Simulation summary

| compound | space group | case | theory | remark | result |
|---|---|---|---|---|---|
| Mo2RhPt | Pmm2 | neutral Mo vacancy (site 2 of 2), 32-atom cell | DFT-r2SCAN | - | average outward displacement of the defect's nearest neighbors -0.025 Å; largest host-atom relaxation distance 0.081 Å |
| Si8C7Ge | Pmm2 | neutral Si vacancy (site 4 of 6), 32-atom cell, from the pure elements | AM05 | doubtful: it includes the strain energy of another functional's geometry | formation energy E_f 6.16 eV |